Randomly placed Mo atoms on Al sites in CuAl2 in I4/mcm (Al-site fraction 9%, overall site fraction 6.2/100, no phonons, direction-averaged) was studied in PBEsol + Kubo-Greenwood, where its ρ_0 equals 90.5 μΩ cm and its specific residual resistivity of the defects ρ_0/c equals 15 μΩ cm per % of sites. Ru72Si18O10 (amorphous) (quenched from the melt, no thermal motion) was studied in PBEsol + Kubo-Greenwood (remark: the same calculation in r2SCAN missed its lab check on glasses; its elements have begun to separate, so it may depend on the cell's size; a learned potential made the glass), where its zero-temperature resistivity equals 145 μΩ cm. Randomly placed F atoms on Rh sites in Rh in Fm-3m (concentration of 12.0 per 100 host sites, no thermal vibrations, isotropic average) was studied in r²SCAN + Kubo-Greenwood on PBEsol geometries (remark: the lattice partly rebuilt itself on relaxing), where its ρ_0 equals 43.8 μΩ cm and its specific residual resistivity of the defects ρ_0/c equals 3.6 μΩ cm per % of sites. Within LDA + Kubo-Greenwood on PBEsol geometries, amorphous Ta48Ti12N40 (melt-quenched, atoms at rest) (remark: the same calculation in r2SCAN missed its lab check on glasses; one sample is partly crystalline; a learned potential made the glass) is found to have a zero-temperature resistivity of 215 μΩ cm. Randomly placed Pt atoms on Ni sites in NiSi2 in Fm-3m (Ni-site fraction 36%, overall site fraction 12.1/100, no phonons, direction-averaged) was studied in LDA + Kubo-Greenwood on PBEsol geometries, where its ρ_0 equals 34.6 μΩ cm and its specific residual resistivity of the defects ρ_0/c equals 2.9 μΩ cm per % of sites. Within LDA + Kubo-Greenwood on PBEsol geometries, randomly placed Mg atoms on Al sites in Al3Sc in Pm-3m (12.0 per 100 lattice sites, or 16% of the Al sites, atoms at rest, averaged over directions) is found to have a ρ_0 of 21.8 μΩ cm and a specific residual resistivity of the defects ρ_0/c of 1.8 μΩ cm per % of sites. Within LDA + Kubo-Greenwood on PBEsol geometries, randomly placed Ru atoms on Ta sites in Ta in Im-3m (concentration of 3.0 per 100 host sites, no thermal vibrations, isotropic average) is found to have a ρ_0 of 5.6 μΩ cm and a specific residual resistivity of the defects ρ_0/c of 1.9 μΩ cm per % of sites. Antisite disorder in TiSi in Pnma (long-range order 0.90, with 1 for full order and 0 for random, initialized ferromagnetically, frozen ions, averaged over directions, 1/ρ = 1/ρ↑ + 1/ρ↓) was studied in PBEsol + Kubo-Greenwood (remark: not checked against measurements; spin mixing could raise it; may be somewhat high, as the method gives the perfect crystal a resistivity too; the host has few or slow carriers, so it may be off severalfold; relaxed without spin), where its ρ_0 equals 167 μΩ cm. Within LDA + Kubo-Greenwood on PBEsol geometries, randomly placed Ir atoms on Cu sites in Cu in Fm-3m (concentration of 2.9 per 100 host sites, no thermal vibrations, isotropic average) is found to have a ρ_0 of 14.0 μΩ cm and a specific residual resistivity of the defects ρ_0/c of 4.9 μΩ cm per % of sites. Within PBEsol + Kubo-Greenwood, randomly placed F atoms on C sites in WC in P-6m2 (11.8 per 100 lattice sites, or 24% of the C sites, atoms at rest, averaged over directions) (remark: many defects may have changed form on relaxing) is found to have a ρ_0 of 258 μΩ cm and a specific residual resistivity of the defects ρ_0/c of 22 μΩ cm per % of sites. Randomly placed Zr vacancies in Zr3Al in Pm-3m (Zr-site fraction 8%, overall site fraction 5.8/100, no phonons, direction-averaged) was studied in r²SCAN + Kubo-Greenwood on PBEsol geometries, where its ρ_0 equals 124 μΩ cm and its specific residual resistivity of the defects ρ_0/c equals 21 μΩ cm per % of sites. Ru36Mo24N40 (amorphous) (quenched from the melt, no thermal motion) was studied in r²SCAN + Kubo-Greenwood on PBEsol geometries (remark: this method missed its lab check on glasses; some light atoms bonded to each other; not fully relaxed; a learned potential made the glass), where its zero-temperature resistivity equals 196 μΩ cm. Randomly placed V atoms on W sites in W in Im-3m (concentration of 6.0 per 100 host sites, no thermal vibrations, isotropic average) was studied in r²SCAN + Kubo-Greenwood on PBEsol geometries (remark: the extrapolation to zero broadening is over 20% unsure; spin-orbit coupling, which is left out, would probably raise it), where its ρ_0 equals 0.82 μΩ cm and its specific residual resistivity of the defects ρ_0/c equals 0.14 μΩ cm per % of sites. Within r²SCAN + Kubo-Greenwood on PBEsol geometries, randomly placed Nb vacancies in Nb3Al in Pm-3n (Nb-site fraction 8%, overall site fraction 6.2/100, no phonons, direction-averaged) is found to have a ρ_0 of 81.6 μΩ cm and a specific residual resistivity of the defects ρ_0/c of 13 μΩ cm per % of sites. Randomly placed Sn atoms on Al sites in Al in Fm-3m (concentration of 5.8 per 100 host sites, no thermal vibrations, isotropic average) was studied in LDA + Kubo-Greenwood on PBEsol geometries, where its ρ_0 equals 2.1 μΩ cm and its specific residual resistivity of the defects ρ_0/c equals 0.36 μΩ cm per % of sites. Within PBEsol + Kubo-Greenwood, randomly placed V atoms on Ti sites in TiSi2 in Fddd (Ti-site fraction 9%, overall site fraction 2.9/100, no phonons, direction-averaged) (remark: the extrapolation to zero broadening is over 20% unsure; may be somewhat high, as the method gives the perfect crystal a resistivity too) is found to have a ρ_0 of 8.4 μΩ cm and a specific residual resistivity of the defects ρ_0/c of 2.9 μΩ cm per % of sites. Randomly placed Al atoms on Zr sites in Zr4Al3 in P6/mmm (Zr-site fraction 11%, overall site fraction 6.2/100, no phonons, direction-averaged) was studied in r²SCAN + Kubo-Greenwood on PBEsol geometries, where its ρ_0 equals 111 μΩ cm and its specific residual resistivity of the defects ρ_0/c equals 18 μΩ cm per % of sites. Within LDA + Kubo-Greenwood on PBEsol geometries, randomly placed interstitial N atoms in Ru2Al3 in I4/mmm (concentration of 6.0 per 100 host sites, no thermal vibrations, isotropic average) (remark: not checked against measurements; over 15% unsure, as the sampled cells differ; the true value may be far higher, owing to localization) is found to have a ρ_0 of 310 μΩ cm and a specific residual resistivity of the defects ρ_0/c of 52 μΩ cm per % of sites. Within LDA + Kubo-Greenwood on PBEsol geometries, Ti45N30O25 (amorphous) (quenched from the melt, no thermal motion) (remark: the same calculation in r2SCAN missed its lab check on glasses; the true value may be far higher, owing to localization; a learned potential made the glass) is found to have a zero-temperature resistivity of 320 μΩ cm. Randomly placed Pd atoms on Ru sites in Ru in P6_3/mmc (concentration of 3.1 per 100 host sites, no thermal vibrations, isotropic average) was studied in r²SCAN + Kubo-Greenwood on PBEsol geometries, where its ρ_0 equals 6.0 μΩ cm and its specific residual resistivity of the defects ρ_0/c equals 1.9 μΩ cm per % of sites. Within LDA + Kubo-Greenwood on PBEsol geometries, Ta45Si30C25 (amorphous) (quenched from the melt, no thermal motion) (remark: the same calculation in r2SCAN missed its lab check on glasses; some light atoms bonded to each other; a learned potential made the glass) is found to have a zero-temperature resistivity of 185 μΩ cm. Mo48Si12O40 (amorphous) (quenched from the melt, no thermal motion) was studied in LDA + Kubo-Greenwood on PBEsol geometries (remark: the same calculation in r2SCAN missed its lab check on glasses; the true value may be far higher, owing to localization; its elements have begun to separate, so it may depend on the cell's size; a learned potential made the glass), where its zero-temperature resistivity equals 401 μΩ cm. Within r²SCAN + Kubo-Greenwood on PBEsol geometries, randomly placed Si atoms on Al sites in RhAl in Pm-3m (Al-site fraction 6%, overall site fraction 2.8/100, no phonons, direction-averaged) (remark: the extrapolation to zero broadening is over 20% unsure) is found to have a ρ_0 of 5.9 μΩ cm and a specific residual resistivity of the defects ρ_0/c of 2.1 μΩ cm per % of sites. Randomly placed Al atoms on Co sites in CoAl in Pm-3m (6.1 per 100 lattice sites, i.e. 12% of the Co sublattice, ferromagnetic initialization, static lattice, directionally averaged, two-current model) was studied in LDA + Kubo-Greenwood on PBEsol geometries (remark: spin mixing could raise it), where its ρ_0 equals 72.3 μΩ cm and its specific residual resistivity of the defects ρ_0/c equals 12 μΩ cm per % of sites. Within LDA + Kubo-Greenwood on PBEsol geometries, Ti60B15N25 (amorphous) (quenched from the melt, no thermal motion) (remark: the same calculation in r2SCAN missed its lab check on glasses; some light atoms bonded to each other; a learned potential made the glass) is found to have a zero-temperature resistivity of 213 μΩ cm. amorphous Mo36Si54O10 (melt-quenched, atoms at rest) was studied in LDA + Kubo-Greenwood on PBEsol geometries (remark: the same calculation in r2SCAN missed its lab check on glasses; the true value may be far higher, owing to localization; glasses richer in Si come out far too low; its elements have begun to separate, so it may depend on the cell's size; a learned potential made the glass), where its zero-temperature resistivity equals 315 μΩ cm. Within PBEsol + Kubo-Greenwood, randomly placed Ru atoms on Ni sites in NiSi in Pnma (Ni-site fraction 24%, overall site fraction 12.0/100, no phonons, direction-averaged) (remark: a cell changed shape, which a film might not allow) is found to have a ρ_0 of 173 μΩ cm and a specific residual resistivity of the defects ρ_0/c of 14 μΩ cm per % of sites. Within LDA + Kubo-Greenwood on PBEsol geometries, Ti36Al24N40 (amorphous) (quenched from the melt, no thermal motion) (remark: the same calculation in r2SCAN missed its lab check on glasses; the true value may be far higher, owing to localization; a learned potential made the glass) is found to have a zero-temperature resistivity of 278 μΩ cm. Randomly placed Ti atoms on Ir sites in Ir in Fm-3m (concentration of 2.9 per 100 host sites, no thermal vibrations, isotropic average) was studied in PBEsol + Kubo-Greenwood (remark: spin-orbit coupling, which is left out, would probably raise it), where its ρ_0 equals 8.2 μΩ cm and its specific residual resistivity of the defects ρ_0/c equals 2.8 μΩ cm per % of sites. Within PBEsol + Kubo-Greenwood, antisite disorder in Al2Sc in Fd-3m (S_LRO = 0.01, versus 1 for the ordered crystal and 0 for random site occupancy, static ions, orientational average) (remark: not checked against measurements; the lattice partly rebuilt itself on relaxing; a cell changed shape, which a film might not allow) is found to have a ρ_0 of 135 μΩ cm. Randomly placed B atoms on N sites in TiN in Fm-3m (N-site fraction 6%, overall site fraction 2.9/100, no phonons, direction-averaged) was studied in PBEsol + Kubo-Greenwood, where its ρ_0 equals 5.5 μΩ cm and its specific residual resistivity of the defects ρ_0/c equals 1.9 μΩ cm per % of sites. Within LDA + Kubo-Greenwood on PBEsol geometries, randomly placed Cl atoms on Co sites in CoSi2 in Fm-3m (Co-site fraction 36%, overall site fraction 12.1/100, no phonons, direction-averaged) (remark: the true value may be far higher, owing to localization; the lattice partly rebuilt itself on relaxing; a cell changed shape, which a film might not allow; not fully relaxed) is found to have a ρ_0 of 419 μΩ cm and a specific residual resistivity of the defects ρ_0/c of 35 μΩ cm per % of sites.